First-principles data

[r2SCAN (VASP, relaxed)] As_Si defect coordinated to 3 Ge and 1 Si at site 1 in plane 1 of Si₀.₅Ge₀.₅/a-Ti₀.₅₀(Si,Ge)0.50 junction sample 15: segregation energy from the bulk = -0.877 eV, shift of the electron barrier = -0.404 eV, volume added by the dopant = 1.94 Å³
[HSE06 hybrid DFT] Se hopping along O-Si⁴⁺-O in amorphous SiO2, model B (around 110: Si-O-Si 144° and 135°) at -2.1% strain with charge -1: formation energy relative to the atom in crystalline Si and a host with the same charge = -0.483 eV, energy change in the hop = 2.40 eV, migration barrier = 2.40 eV